Simulation summary

r²SCAN's bands fitted to HSE06's (with spin-orbit coupling) gives CuTeCl5 (P-1) a band gap used in the calculation (HSE06 with spin-orbit coupling) of 2.16 eV.

r²SCAN's bands fitted to HSE06's (with spin-orbit coupling) gives Cu2MoO4 (P2/c, No. 13) (temperature: 900, bands: hse06, carriers: electrons, doping: 19) a band gap used in the calculation (HSE06 with spin-orbit coupling) of 2.13 eV.

r²SCAN's bands fitted to HSE06's (with spin-orbit coupling) predicts that ordered Mg0.25Hg0.5Cd0.25Te (I-42m, No. 121) has a band gap used in the calculation (HSE06 with spin-orbit coupling) of 0.85 eV.

r²SCAN's bands fitted to HSE06's (with spin-orbit coupling) gives CaSc2Se4 (P2/m, No. 10) a band gap used in the calculation (HSE06 with spin-orbit coupling) of 1.42 eV.

r²SCAN's bands fitted to HSE06's (with spin-orbit coupling) gives Ru2ZnGa4Ge (P42/m, No. 84) (temperature: 600, bands: hse06, carriers: holes, doping: 19) a band gap used in the calculation (HSE06 with spin-orbit coupling) of 0.67 eV.

r²SCAN's bands fitted to HSE06's (with spin-orbit coupling) predicts that Mo3Sb5Te2 (I4/mmm, No. 139) (temperature: 600, bands: hse06, carriers: holes, doping: 19) has a band gap used in the calculation (HSE06 with spin-orbit coupling) of 1.14 eV.

r²SCAN's bands fitted to HSE06's (with spin-orbit coupling) gives Te2Se (P21/c, No. 14) (temperature: 300, bands: hse06, carriers: holes, doping: 19) a band gap used in the calculation (HSE06 with spin-orbit coupling) of 1.15 eV.

r²SCAN's bands fitted to HSE06's (with spin-orbit coupling) gives BaSnP2 (I-42d) (temperature: 600, bands: hse06, carriers: electrons, doping: 19) a band gap used in the calculation (HSE06 with spin-orbit coupling) of 1.39 eV.